orthorhombic Ti3BO in Cmcm, #63; r2SCAN; modulus of rigidity: 126 GPa; tensile modulus: 308 GPa